DFT results

[DFT-r2SCAN] barium calcium bismuth oxide (BaCa2Bi2O7) in I4/mmm, tetragonal (remark: has imaginary modes): min. phonon freq. (imag. as negative) = -397 1/cm
[r2SCAN+rVV10] Ca3SbAs in Pmmn, orthorhombic (remark: has imaginary modes): min. phonon freq. (imag. as negative) = -16 1/cm, ω_max = 262 1/cm, zone-center wavenumber νLO of the highest longitudinal mode = 262 1/cm